Simulation summary

crystal & symmetry & theory & ΔH$_{f}$ [eV per atom] \\
\hline
trigonal HfWN & P31m & r2SCAN meta-GGA & -0.8 \\
orthorhombic K$_{2}$Li$_{2}$TeSe & Pmc2$_{1}$ & DFT (PBEsol) & -1.1 \\